DFT results

Formula  Symmetry  System  Functional  Remark  Result
ordered Mg<sub>0.25</sub>Cd<sub>0.25</sub>Zn<sub>0.5</sub>O  Pm  +1% biaxial strain in the (010) plane  MACE-MPA-0 (machine-learned potential)  -  energy relative to the unstrained cell 1.323 meV/atom; mean in-plane stress, positive in tension 1.603 GPa
NiYb<sub>2</sub>BaO<sub>5</sub>  Immm  +1.5% uniaxial strain along [001]  GGA-PBEsol  doubtful  energy relative to the unstrained cell 1.776 meV/atom; uniaxial stress, positive in tension 2.953 GPa
Ta9Ir  C2/m  -2% uniaxial strain along [010]  SevenNet-l3i5 (machine-learned potential)  -  energy relative to the unstrained cell 2.357 meV/atom; uniaxial stress, positive in tension -2.109 GPa
Au<sub>6</sub>PtAg  I4/mmm  +2.25% biaxial strain in the (110) plane, other dimensions held  EAM (force field)  -  energy relative to the unstrained cell 17.16 meV/atom; mean in-plane stress, positive in tension 6.838 GPa
Ni<sub>5</sub>PdPtCo  P4/mmm  -1% uniaxial strain along [110]  SevenNet-l3i5 (machine-learned potential)  -  energy relative to the unstrained cell 0.665 meV/atom; uniaxial stress, positive in tension -1.750 GPa
Sb4Te3  R-3m  +2.4% uniaxial strain along [0001], other dimensions held  rev-vdW-DF2  -  energy relative to the unstrained cell 2.316 meV/atom; uniaxial stress, positive in tension 0.924 GPa
Cu<sub>4</sub>CaAs<sub>2</sub>  R-3m  +2.4% shear strain between [11-20] and [1-100]  PET-OMat-S (machine-learned potential)  -  energy relative to the unstrained cell 1.273 meV/atom; shear stress 1.048 GPa
BiIn<sub>2</sub>LaSe<sub>4</sub>  P2/m  -2.4% biaxial strain in the (010) plane  r²SCAN  -  energy relative to the unstrained cell 8.156 meV/atom; mean in-plane stress, positive in tension -1.804 GPa
ordered Sn<sub>0.25</sub>Ge<sub>0.75</sub>Se<sub>0.75</sub>Te<sub>0.25</sub>  Amm2  +2% biaxial strain in the (100) plane, other dimensions held  SevenNet-l3i5 (machine-learned potential)  -  energy relative to the unstrained cell 5.349 meV/atom; mean in-plane stress, positive in tension 1.606 GPa
Zn<sub>2</sub>PdCu<sub>3</sub>Ca  Fmm2  -1.6% biaxial strain in the (001) plane  r²SCAN  -  energy relative to the unstrained cell 4.729 meV/atom; mean in-plane stress, positive in tension -3.170 GPa
L12 SnPd<sub>3</sub>  Pm-3m  -1% biaxial strain in the (001) plane  GGA-PBEsol  -  energy relative to the unstrained cell 2.210 meV/atom; mean in-plane stress, positive in tension -2.232 GPa
hexagonal-diamond Ge  P63/mmc  +4.5% shear strain between [0001] and [1-100]  r²SCAN  -  energy relative to the unstrained cell 6.332 meV/atom; shear stress 1.949 GPa
AlFe<sub>7</sub>  I4/mmm  +3.6% biaxial strain in the (001) plane  MEAM (force field)  -  energy relative to the unstrained cell 20.35 meV/atom; mean in-plane stress, positive in tension 7.431 GPa
LaY2O4  Cmcm  +0.75% biaxial strain in the (001) plane  GGA-PBEsol  -  energy relative to the unstrained cell 1.378 meV/atom; mean in-plane stress, positive in tension 2.056 GPa
V<sub>2</sub>TiSrO<sub>8</sub>  P-3m1  +3.6% biaxial strain in the (11-20) plane, other dimensions held  GGA-PBEsol  -  energy relative to the unstrained cell 17.37 meV/atom; mean in-plane stress, positive in tension 5.277 GPa
TiNiSi-type CoMnSi  -  +2% uniaxial strain along [010]  MACE-MPA-0 (machine-learned potential)  -  energy relative to the unstrained cell 1.732 meV/atom; uniaxial stress, positive in tension 2.368 GPa
ordered W₀.₅Mo₀.₅AsBr  P3m1, no. 156  +1% biaxial strain in the (0001) plane  rev-vdW-DF2  -  energy relative to the unstrained cell 2.141 meV/atom; mean in-plane stress, positive in tension 1.765 GPa
Sc<sub>4</sub>C<sub>3</sub>  I-43d  +1.5% biaxial strain in the (001) plane, other dimensions held  PET-OMat-S+D3(BJ) (machine-learned potential)  -  energy relative to the unstrained cell 4.431 meV/atom; mean in-plane stress, positive in tension 3.299 GPa
Hg3BiI3  Pm  -4.5% uniaxial strain along [010]  r²SCAN  -  energy relative to the unstrained cell 4.187 meV/atom; uniaxial stress, positive in tension -0.719 GPa
USbAsO<sub>6</sub>  -  two-dimensional structure, +1% biaxial strain in its plane  PET-OMat-S (machine-learned potential)  -  energy relative to the unstrained cell 1.138 meV/atom; mean in-plane stress, positive in tension 0.593 N/m
Ru<sub>4</sub>Ag<sub>3</sub>  R-3m  +2% biaxial strain in the (0001) plane  PET-MAD-S 1.6 (machine-learned potential)  -  energy relative to the unstrained cell 16.95 meV/atom; mean in-plane stress, positive in tension 8.650 GPa
In4AlAs5  Cm  +1.5% biaxial strain in the (100) plane  r²SCAN  -  energy relative to the unstrained cell 4.355 meV/atom; mean in-plane stress, positive in tension 1.701 GPa
Cd<sub>2</sub>BaP<sub>2</sub>  P-3m1  -3% biaxial strain in the (11-20) plane  GGA-PBEsol  -  energy relative to the unstrained cell 18.25 meV/atom; mean in-plane stress, positive in tension -3.999 GPa
Mo<sub>2</sub>Ti<sub>2</sub>WC<sub>5</sub>  R3m  -2.4% biaxial strain in the (0001) plane  PET-OMat-S (machine-learned potential)  -  energy relative to the unstrained cell 18.02 meV/atom; mean in-plane stress, positive in tension -11.74 GPa